Simulation summary

Q: What does DD-RSH-CAM with spin-orbit coupling give for Zn2BeO3 (Imm2, orthorhombic)?
A: The calculated smallest vertical gap relative to the band gap E_g, both from DD-RSH-CAM is 0.00 eV.

Q: What does r²SCAN give for Sc6FeAl2 (P-62m, hexagonal)?
A: The net magnetic moment μ is 0.09 μ_B/atom.